Calculated properties

Formula & Space group & Case & Functional & Remark & Result \\
\hline
CrVTiN$_{3}$ & P3m1, #156 & - & GGA-PBEsol & not the ground state & density 6.125 g/cc; average distance from each atom to its closest neighbor 2.044 Å; unit-cell edge length a 2.935 Å; c 7.006 Å; average Ti-site bond length (6 nearest neighbors) 2.084 Å \\
CsTlTcFCl$_{5}$ & P4mm, #99 & - & HSE06 & doubtful: the run may have ended in a false, metastable or unconverged electronic or spin state & theoretical bandgap energy 0.00 eV \\
Hf2CAs & P63/mmc & - & GGA-PBEsol & - & mean atomic volume 15.4 Å³ per atom \\
SrMnSn$_{3}$ & Pm$\bar{3}$m, #221 & in the unit cell of SrMnGa$_{3}$ & GGA-PBEsol & - & bulk modulus K 155 GPa \\